Calculated properties

formula  system  theory  greatest force pulling the Br back [eV/Å]  rise of the Br at the greatest force [Å]  angle of its flight from the normal (as the Br comes clear) [degrees]  kinetic energy of its lateral motion (as the Br comes clear) [eV]  kinetic energy of the slab (as the Br comes clear) [eV]  largest displacement in the slab (as the Br comes clear) [Å]
bare buckled-dimer Ge(100)-p(2×2) + Br (4.7 nm⁻²)  recoil ejection of Br from the surface, kick along the outward normal to the Br atom, which has 1 Br-Ge bond to the surface and is outermost, 1.28 nm² cell at 0 K, one trajectory after a recoil of 3.774 eV  r2SCAN molecular dynamics  2.09  0.60  10  0.02  0.32  0.83